Simulation summary

At the TM level, NbPdTa (P4/nbm, no. 125) ((2,2) superlattice) shows a reflectance at 589 nm of 61.18 %, a refractive index at 589 nm of 3.155, an extinction coefficient at 589 nm of 3.905, a refractive index at 193 nm of 1.391 and an extinction coefficient at 193 nm of 2.145.

According to revTPSS, Cr₂V (Fd3̄m, no. 227) has a reflectance at 589 nm of 67.23 %, a refractive index at 589 nm of 4.591, an extinction coefficient at 589 nm of 4.979, a refractive index at 193 nm of 1.006 and an extinction coefficient at 193 nm of 2.441.

At the r2SCAN level, YLuBiO2 (Cmme) (2 + 2 superlattice) (remark: doubtful) shows a reflectance at 589 nm of 5.854 %, a refractive index at 589 nm of 1.374 and an extinction coefficient at 589 nm of 0.449.

At the PBEsol+D3(BJ) level, Al₂AsGa₂N₂P (Amm2, no. 38) ((1,1) superlattice) shows a reflectance at 589 nm of 26.60 %, a refractive index at 589 nm of 3.080, an extinction coefficient at 589 nm of 0.373 and an extinction coefficient at 193 nm of 2.486.

According to r2SCAN, Al₂Au₂Ba (P4/nmm, no. 129) has a reflectance at 589 nm of 64.89 %, an extinction coefficient at 589 nm of 3.798 and an extinction coefficient at 193 nm of 1.739.

According to G0W0+BSE, Al₂BrClSSe (Pm, no. 6) ((2,2) superlattice) has a reflectance at 589 nm of 11.38 % and a refractive index at 589 nm of 2.018.

According to PBEsol, Cr4Ga (I4/m) has a reflectance at 589 nm of 61.74 %, a refractive index at 589 nm of 4.691, a refractive index at 193 nm of 1.569 and an extinction coefficient at 193 nm of 2.176.

According to LDA, Se₂Y (Immm, no. 71) (remark: doubtful) has a reflectance at 589 nm of 22.51 %, a refractive index at 589 nm of 2.685 and an extinction coefficient at 589 nm of 0.529.

According to r2SCAN, CdHgOTe (P4̄, no. 81) ((2,2) superlattice) has a reflectance at 589 nm of 32.10 %, a refractive index at 589 nm of 2.872, an extinction coefficient at 589 nm of 1.388, a refractive index at 193 nm of 1.755 and an extinction coefficient at 193 nm of 1.768.

According to r2SCAN, NiPtZn₆ (P4/mmm, no. 123) ((1,1) superlattice) has a reflectance at 589 nm of 58.52 %, a refractive index at 589 nm of 3.210, an extinction coefficient at 589 nm of 3.638 and an extinction coefficient at 193 nm of 2.064.

At the MS-B86bl level, BaSiGe (P2/m) (1 + 1 superlattice) shows a reflectance at 589 nm of 45.86 %, a refractive index at 589 nm of 3.743, an extinction coefficient at 589 nm of 2.271, a refractive index at 193 nm of 0.768 and an extinction coefficient at 193 nm of 2.150.

According to BEEF-vdW, Ge₂PdPtZr (I4̄m2, no. 119) has a reflectance at 589 nm of 52.79 %, a refractive index at 589 nm of 3.107, an extinction coefficient at 589 nm of 3.075, a refractive index at 193 nm of 1.654 and an extinction coefficient at 193 nm of 2.276.

At the r2SCAN level, alpha-PbO2-type O₂Sn (remark: doubtful: two programs disagree under PBEsol) shows a reflectance at 589 nm of 12.75 %, a refractive index at 589 nm of 2.111 and an extinction coefficient at 193 nm of 0.582. In the lab, O2Sn (rutile, P42/mnm) shows a refractive index of 2 (approximate).

At the PBEsol level, LiMgPdSn-type CoFeGaMn ((1,1) superlattice) shows a reflectance at 589 nm of 62.63 % and a refractive index at 193 nm of 1.815.

According to r2SCAN-L, B1 CdTe has a reflectance at 589 nm of 41.11 %, a refractive index at 589 nm of 4.303, an extinction coefficient at 589 nm of 1.051, a refractive index at 193 nm of 1.719 and an extinction coefficient at 193 nm of 1.361. In the lab, CdTe (F-43m) shows a refractive index of 2.74 (single crystal, average index).

At the SCAN+rVV10 level, CuAl2-type NiTa₂ shows a reflectance at 589 nm of 59.28 %, a refractive index at 589 nm of 3.406, an extinction coefficient at 589 nm of 3.748, a refractive index at 193 nm of 1.843 and an extinction coefficient at 193 nm of 2.509.

At the rSCAN level, Au₂BaGa₂ (P4/nmm, no. 129) shows a reflectance at 589 nm of 66.91 %, a refractive index at 589 nm of 2.080, an extinction coefficient at 589 nm of 3.957, a refractive index at 193 nm of 1.145 and an extinction coefficient at 193 nm of 1.902.

At the PBEsol+D3 level, AgAuBi₂CuIn (Pmm2, no. 25) ((1,1) superlattice) shows a reflectance at 589 nm of 71.80 %, a refractive index at 589 nm of 1.947, an extinction coefficient at 589 nm of 4.351, a refractive index at 193 nm of 0.836 and an extinction coefficient at 193 nm of 1.919.

According to HSE06, Mg2SnGeO6 (Amm2) (2 + 2 superlattice) has a reflectance at 589 nm of 9.195 %, a refractive index at 589 nm of 1.870, an extinction coefficient at 589 nm of 0.000, a refractive index at 193 nm of 2.096 and an extinction coefficient at 193 nm of 0.256.

According to rev-vdW-DF2, CdHgO₂ (Pmma, no. 51) ((1,1) superlattice) has a reflectance at 589 nm of 28.01 %, a refractive index at 589 nm of 2.912, an extinction coefficient at 589 nm of 0.936, a refractive index at 193 nm of 1.637 and an extinction coefficient at 193 nm of 1.261.

According to r2SCAN, AgSb (Pmma) (remark: doubtful) has a reflectance at 589 nm of 75.13 %, a refractive index at 589 nm of 2.027 and an extinction coefficient at 589 nm of 4.842.

At the PBEsol level, CaMg₂Sb₂ (I4/mmm, no. 139) shows a reflectance at 589 nm of 49.63 %, a refractive index at 589 nm of 4.713, an extinction coefficient at 589 nm of 2.188, a refractive index at 193 nm of 0.614 and an extinction coefficient at 193 nm of 2.123.

According to LDA, CeS₄Zr (P4/mmm, no. 123) ((1,1) superlattice) has a reflectance at 589 nm of 38.47 %, a refractive index at 589 nm of 2.978, an extinction coefficient at 589 nm of 1.880, a refractive index at 193 nm of 1.793 and an extinction coefficient at 193 nm of 2.023.

According to PBEsol, CCr₂N (C2/m, no. 12) ((2,2) superlattice) has a reflectance at 589 nm of 65.07 %, a refractive index at 589 nm of 3.414, an extinction coefficient at 589 nm of 4.429, a refractive index at 193 nm of 2.204 and an extinction coefficient at 193 nm of 2.396.

At the r2SCAN level, KNaNb₂O₆ (P4mm, no. 99) ((1,1) superlattice) shows a reflectance at 589 nm of 16.90 %, a refractive index at 589 nm of 2.396, an extinction coefficient at 589 nm of 0.000, a refractive index at 193 nm of 0.978 and an extinction coefficient at 193 nm of 1.155. As measured, Na0.5K0.5NbO3 (alloy, Amm2) has a refractive index of 2.247 (film, at 670 nm, in the basal plane, 298 K, waveguide refractometry).

At the r2SCAN level, InO₄V (I4₁/a, no. 88) (remark: doubtful: two programs disagree under PBEsol) shows a reflectance at 589 nm of 20.04 %, an extinction coefficient at 589 nm of 0.001 and an extinction coefficient at 193 nm of 1.705.

At the SCAN level, AgHfPdRh (Pmmm, no. 47) shows a reflectance at 589 nm of 58.62 %, a refractive index at 589 nm of 5.764, an extinction coefficient at 589 nm of 3.156, a refractive index at 193 nm of 1.238 and an extinction coefficient at 193 nm of 2.005.

According to PBEsol, AlGaTa₆ (Amm2, no. 38) ((1,1) superlattice) has a reflectance at 589 nm of 53.27 %, a refractive index at 589 nm of 3.396 and a refractive index at 193 nm of 1.591.

According to r2SCAN, NiCu3 (I4/mmm) has a reflectance at 589 nm of 63.53 %, a refractive index at 589 nm of 2.311, an extinction coefficient at 589 nm of 3.793, a refractive index at 193 nm of 1.151 and an extinction coefficient at 193 nm of 1.834.

At the PBEsol level, RuIrNi4Al2C (P4/mmm) (2 + 2 superlattice) shows a reflectance at 589 nm of 56.91 %, a refractive index at 589 nm of 2.658, an extinction coefficient at 589 nm of 3.361, a refractive index at 193 nm of 2.164 and an extinction coefficient at 193 nm of 1.859.

According to r2SCAN, PbSnW₆ (Pm3̄, no. 200) ((1,1) superlattice) has a reflectance at 589 nm of 55.17 %, a refractive index at 589 nm of 4.559, a refractive index at 193 nm of 1.838 and an extinction coefficient at 193 nm of 2.475.

At the r2SCAN level, C₃N₆Sc₂ (C2/m, no. 12) shows a reflectance at 589 nm of 19.78 %, a refractive index at 589 nm of 2.602, an extinction coefficient at 589 nm of 0.000, a refractive index at 193 nm of 1.532 and an extinction coefficient at 193 nm of 1.282.